DFT results

Mg2CaN2 (#164) (at 600 K) was studied in r²SCAN, where its lattice contribution to the thermal conductivity parallel to a equals 7.8 W m-1 K-1, its lattice thermal conductivity along the b axis equals 7.8 W m-1 K-1 and its κL along c equals 6.2 W m-1 K-1.
Within r²SCAN, half-Heusler RuZrTe (at 300 K) is found to have a lattice thermal conductivity κL of 18 W m-1 K-1, an isotopically pure κph of 20 W m-1 K-1, a lattice contribution to the thermal conductivity with 100 nm grains of 11 W m-1 K-1, a phonon thermal diffusivity Dph of 9.8 mm²/s, a volumetric heat capacity at constant volume of 1.88 MJ/(m³ K) and a heat-capacity-weighted anharmonic phonon linewidth as a percentage of frequency of 0.34.
Within r2SCAN+rVV10, ZrSeS2 (#11) (at 600 K) is found to have a lattice thermal conductivity κL of 5.3 W m-1 K-1, an isotopically pure κph of 5.3 W m-1 K-1, a lattice contribution to the thermal conductivity with 100 nm grains of 3.5 W m-1 K-1, a phonon thermal diffusivity Dph of 2.9 mm²/s, a volumetric heat capacity at constant volume of 1.81 MJ/(m³ K) and a heat-capacity-weighted anharmonic phonon linewidth as a percentage of frequency of 2.6.
Se2F (#1) (at 300 K) was studied in r2SCAN+rVV10, where its lattice contribution to the thermal conductivity parallel to a equals 0.51 W m-1 K-1, its lattice thermal conductivity along the b axis equals 0.46 W m-1 K-1 and its κL along c equals 0.71 W m-1 K-1.